Calculated properties

formula, space group, method, remark, mixing energy relative to In3SbSe2 and In3SbS2 in the I4/mmm structure [meV atom⁻¹]
In6Sb2SeS3, Amm2, r²SCAN, doubtful: the cell and its end members may not have kept one structure, 1.256